ωB97M-V//ωB97X-D3(BJ) predicts that the gas-phase dissociation Mo(cod)(CO)2⁺ → Mo(cod)(CO)⁺ + CO (cod: 1,5-cyclooctadiene) (remark: not checked against measurements; far from the other functionals) has a 0 K dissociation energy of 1.30 eV. r2SCAN+rVV10 predicts that the removal of one surface atom as AlI(g) on clean Al(110) surface after uptake of 2.2 I atoms/nm² (A = 0.90 nm² per surface cell) (remark: not checked against measurements; an upper bound) has a removal energy of the most easily removed site found, with surface species providing any ligands of 2.84 eV. ωB97M-V//ωB97X-D3(BJ) predicts that the gas-phase ion-pair formation e⁻ + Hf(OMe)4(OH2) → Hf(OMe)3(OH2)⁺ + OCH3⁻ + e⁻ (remark: not checked against measurements) has a 0 K thermochemical threshold energy of 8.08 eV. HISS predicts that the +2 charge state of the peroxide created when holes self-trap in amorphous InGaZnO4 with its density lowered to 4.75 g/cm³ (within a few angstroms of a valence-band-edge oxygen atom, originally with zinc neighbors at 2.00, 2.07 and 2.18 Å and one indium at 2.20 Å) (remark: a learned potential made the glass; not checked against measurements, and a related check on crystals missed; one site in one model) has a trap depth E_c − E_t (0/2+) of 2.47 eV and a trap level E_t − E_v (0/2+) of 0.99 eV. r2SCAN+rVV10 predicts that CH4 adsorbed on bare bixbyite-structured Y2O3(111) (associative (non-dissociative) adsorption at 0.52 nm⁻²) has an adsorbate binding energy E_b (more negative = stronger binding) of -0.34 eV. ωB97M-V without VV10//ωB97X-D3(BJ) predicts that gaseous OsCl3 (name: osmium trichloride) has a molecular dipole moment of 0.43 D. G0W0@r2SCAN + r2SCAN relaxation energies gives an oxygen interstitial defect in fluorite calcium difluoride (remark: a lower state may be missing; the carriers may be the host's own; a charge may not be stable; the host's gap may be too narrow; not converged with the cell's size; not checked against measurements) a trap level E_t − E_v (1+/2+) of 1.46 eV. HSE06 (partly with r2SCAN force constants) + T-matrix and Boltzmann transport gives a tin atom occupying a carbon lattice site in 4H-carborundum (4H phase, 1×10²⁰ cm⁻³ defects on C h sites, charge state +1, 1 unpaired spin each, without free-carrier scattering, orientationally averaged) (remark: the same calculation in r2SCAN missed its lab check on dopants that give free carriers; leaves out scattering by the defect's spin or reorientation; rough, as its electronic state depends on the k-points) a κ_lat at room temperature with the defects modeled as pure mass disorder of 164 W m-1 K-1.